Simulation summary

Calculations on ZrOS in No. 62 with r2SCAN meta-GGA yield an electronic dielectric permittivity εel (r2SCAN meta-GGA) of 6.83.